Calculated properties

Q: What does r2SCAN give for bcc indium metal (remark: doubtful)?
A: The density of states within about 0.4 eV of the Fermi energy is 0.547 states/eV per atom.

Q: What does r2SCAN give for neutral antisite zirconium on the silicon sublattice (ZrSi) in hexagonal zirconium manganese aluminum silicide (Zr3MnAl3Si2) (space group P-62m, no. 189) (27-atom cell)?
A: The density of states within about 0.4 eV of the Fermi energy is 0.527 states/eV per atom.

Task: estimate the revTPSS result for rhombohedral intermetallic Nb4Ru (space group R-3m, no. 166).
Answer: density of states within about 0.4 eV of the Fermi energy 0.687 states/eV per atom

Q: What does r2SCAN give for tetragonal intermetallic Ta4Pt5 (space group I4/mmm, no. 139)?
A: The density of states within about 0.4 eV of the Fermi energy is 0.843 states/eV per atom.

Task: estimate the LDA result for tetragonal intermetallic Ti5Cu3 (space group P4/mmm, no. 123).
Answer: density of states within about 0.4 eV of the Fermi energy 0.970 states/eV per atom

Task: estimate the r2SCAN-L result for a neutral lithium-site vacancy (VLi) in cubic lithium strontium niobium oxide (Li3SrNb4O12) (space group Im-3, no. 204) (40-atom cell).
Answer: density of states within about 0.4 eV of the Fermi energy 0.120 states/eV per atom

Task: estimate the BEEF-vdW result for a hydrogen dopant on an oxygen site (HO) (6-fold site) in tetragonal barium niobium oxide (BaNb4O6) (space group P4/mmm, no. 123) (1 in 24).
Answer: density of states within about 0.4 eV of the Fermi energy 0.261 states/eV per atom

Task: estimate the HSEsol result for Cu3Al (space group Immm).
Answer: density of states within about 0.4 eV of the Fermi energy 0.213 states/eV per atom

Task: estimate the PBEsol result for trigonal intermetallic Ca3PtGa3Sn2 (space group P31m, no. 157).
Answer: density of states within about 0.4 eV of the Fermi energy 0.380 states/eV per atom

Task: estimate the PBEsol result for orthorhombic ordered Hf1.5Zr1.5In4 (space group Amm2, no. 38).
Answer: density of states within about 0.4 eV of the Fermi energy 0.651 states/eV per atom and mixing energy relative to Hf3In4 and Zr3In4 in the P4/mbm structure -11.65 meV/atom

Task: estimate the PBEsol result for a lanthanum dopant on a strontium site (LaSr) in tetragonal intermetallic SrYGa4 (space group I-4m2, no. 119) (1 in 5).
Answer: density of states within about 0.4 eV of the Fermi energy 0.560 states/eV per atom

Q: What does r2SCAN+rVV10 give for a nitrogen dopant on a sulfur site (NS) (site 2 of 3) in trigonal SnPtS3Te (space group P3m1, no. 156) (1 in 12)?
A: The density of states within about 0.4 eV of the Fermi energy is 0.318 states/eV per atom.

Q: What does r2SCAN+SOC give for a lead dopant on a gallium site (PbGa) in trigonal intermetallic Sr6RhGa2 (space group P31m, no. 157) (1 in 6)?
A: The density of states within about 0.4 eV of the Fermi energy is 0.665 states/eV per atom.

Q: What does HSE06 give for cubic scandium magnesium zinc oxide (Sc6MgZnO2) (space group Fm-3m, no. 225)?
A: The density of states within about 0.4 eV of the Fermi energy is 0.393 states/eV per atom, the Hill-averaged shear modulus GH is 76.81 GPa, the Young's modulus (Voigt–Reuss–Hill average) is 182.8 GPa, the maximum zone-centre vibrational frequency of the computational cell is 448.6 cm⁻¹, the mixing energy relative to Sc3ZnO and Sc3MgO in the Pm-3m structure is 9.471 meV/atom and the ν_VRH is 0.190.

Task: estimate the r2SCAN+D3(BJ) result for orthorhombic tungsten titanium silicide (W3Ti5Si8) (space group Pmm2, no. 25).
Answer: density of states within about 0.4 eV of the Fermi energy 0.480 states/eV per atom

Task: estimate the SOGGA result for a lithium dopant on a gold site (LiAu) (11-fold site) in trigonal intermetallic CoAu2In2 (space group P3m1, no. 156) (1 in 12).
Answer: density of states within about 0.4 eV of the Fermi energy 0.825 states/eV per atom and highest spin magnetic moment among all atomic sites 1.247 Bohr magnetons